Simulation summary

| Formula | Method | Remark | Bond dissociation energy at 0 K [eV] |
|---|---|---|---|
| gas-phase dissociation TaMeCl4 → TaCl4 + CH3 | CCSD(T)//ωB97X-D3(BJ) | not checked against measurements | 2.33 |
| gas-phase dissociation PMe2(NHtBu) → PMe2 + NHtBu | CCSD(T)//ωB97X-D3(BJ) | not checked against measurements | 3.26 |
| gas-phase dissociation Nb(O)Et3 → Nb(O)Et2 + C2H5 | PBE0-D3(BJ)//ωB97X-D3(BJ) | not checked against measurements | 2.59 |
| gas-phase dissociation AsH(NEtMe)2 → AsH(NEtMe) + NEtMe | r2SCAN-D4//ωB97X-D3(BJ) | not checked against measurements | 1.98 |